Calculated properties

Formula; System; Method; Remark; Intensity-weighted average harmonic wavenumber [cm-1]; Harmonic wavenumber after deuteration (H → D) [cm-1]
hydroxyl-terminated α-Al2O3(0001) (15.3 μ-OH/nm²); "band of the bend of OH bonded to two Al (mixed with the bend of OH bonded to two Al and Hf; the 2nd highest in wavenumber of 3 such; 5 modes per cell) at the reacting site before the step O-H* + (O)2HfCl2* → (O)3HfCl* + HCl (earlier: HfCl4 binds at O-H and loses Cl as HCl, then the grafted group loses Cl as HCl to another O-H), 1.4 nm² cell"; r2SCAN+rVV10; such values missed their lab check in r2SCAN+rVV10; 909; 692